Computed values

ωB97M-V/SMD//B3LYP-D4 predicts that the second transition state in the aqueous cleavage of the Al-As bond of AlCl2(H2O)-AsH2 (a cluster model of AlAs) by acid hydrolysis with H3O⁺ (3 further explicit waters, etchant at 1 mol/L, hydrolysis; at this point: Al-As breaks) has a Al-As Wiberg bond order (bond to the leaving group) of 0.18, an intrinsic atomic orbital charge on the central Al of 1.19 e and an intrinsic atomic orbital charge on the leaving As of 0.17 e. ωB97M-V/SMD//B3LYP-D4 predicts that the intermediate in the aqueous cleavage of the Al-As bond of AlCl2(H2O)-AsH2 (a cluster model of AlAs) by acid hydrolysis with H3O⁺ (3 further explicit waters, etchant at 1 mol/L, hydrolysis; at this point: with the bond whole and no new group other than water on the metal) has a Al-As Wiberg bond order (bond to the leaving group) of 0.49, an intrinsic atomic orbital charge on the central Al of 1.08 e and an intrinsic atomic orbital charge on the leaving As of 0.30 e.